First-principles data

Crystal & Symmetry & Functional & Remark & Result \\
\hline
Cu$_{3}$Sc$_{2}$(SeO$_{3}$)$_{6}$ & #14 & DFT-r2SCAN & - & nearest-neighbour Se–O distance 1.67 Å; nearest-neighbour Cu–O distance 1.91 Å; nearest-neighbour Sc–O distance 2.05 Å \\
Sr$_{2}$PtH$_{6}$ & #64 & DFT-r2SCAN & - & m$_{h}$* (∥ c) 0.20 m_0; b-axis hole mass m$_{h}$,b 0.21 m_0; hole effective mass along the a axis 21 m_0 \\
SbAs & R3m & r²SCAN+rVV10 & - & volume-normalized absorption cross section of a small nanosphere in water (400–700 nm) 7.2 μm²/μm³; volume-normalized absorption cross section of a small nanosphere in water (700–1350 nm) 2.5 μm²/μm³ \\
NbNiSe$_{3}$ & #11 & r²SCAN+rVV10 & - & color coordinate L* 69; a* (CIELAB colour) 5; colour coordinate b* 3; chroma (C*$_{ab}$) 6 \\
HgZnP$_{2}$O$_{7}$ & #5 & DFT-r2SCAN & - & calculated minimum direct band gap 3.34 eV; calculated band gap in the presence of spin-orbit coupling 2.65 eV \\
Sc2MgAg & P4/mmm & DFT-r2SCAN & - & imaginary dielectric function ε$_{2}$ (interband only) at 0.5 eV 48; imaginary dielectric function ε$_{2}$ (interband only) at 0.75 eV 27; imaginary dielectric function ε$_{2}$ (interband only) at 1 eV 24; imaginary dielectric function ε$_{2}$ (interband only) at 1.25 eV 17; imaginary dielectric function ε$_{2}$ (interband only) at 1.5 eV 17; imaginary dielectric function ε$_{2}$ (interband only) at 2 eV 13 \\
Cs$_{2}$Pr$_{2}$PaSe$_{6}$ & #12 & DFT-HSE06 & 4f levels left out & calculated band-gap energy 2.0 eV \\
C$_{3}$H$_{9}$Al$_{3}$NO$_{14}$P$_{3}$ & #9 & r²SCAN+rVV10 & - & single-crystal elastic constant C11 91.6 GPa; single-crystal elastic constant C12 29.0 GPa; single-crystal elastic constant C13 18.3 GPa; single-crystal elastic constant C22 82.5 GPa; single-crystal elastic constant C23 22.9 GPa; single-crystal elastic constant C33 68.5 GPa \\
LaAgGa$_{5}$ & #123 & DFT-r2SCAN & - & density of electronic states at ε$_{F}$ 0.40 per eV per atom \\
TlCmW$_{2}$O$_{8}$ & #15 & DFT-r2SCAN & - & principal component of the electric field gradient at the thallium site -2.33 ×10²¹ V/m²; η of the EFG at Tl 0.36; principal component of the electric field gradient at the tungsten site 30.2 ×10²¹ V/m²; η of the EFG at W 0.84 \\
FeRu$_{2}$(CO)$_{6}$Cl$_{6}$·8H$_{2}$O & #2 & r²SCAN+U+rVV10 & - & average spin moment per Fe atom including induced moments 4 μ_B \\
Bi$_2$AlTi$_6$ & P$\bar{6}$2m & DFT-r2SCAN & - & volume per atom 19 Å3/atom \\
LaPtCuSn2 & P21/m & DFT-r2SCAN & - & density of electronic states at ε$_{F}$ 0.42 per eV per atom \\
LaIrGeO & #129 & DFT-r2SCAN & - & nearest-neighbour La–O distance 2.38 Å; nearest-neighbour Ir–Ge distance 2.45 Å \\
NiCu & #187 & DFT-r2SCAN & - & imaginary dielectric function ε$_{2}$ (interband only) at 3 eV 10; imaginary dielectric function ε$_{2}$ (interband only) at 5 eV 5.0 \\
Cs$_{3}$Pb$_{2}$MgF$_{9}$ & #164 & DFT-r2SCAN & - & effective mass of holes in the a–b plane 3.8 m_0; m$_{h}$* (∥ c) 1.2 m_0 \\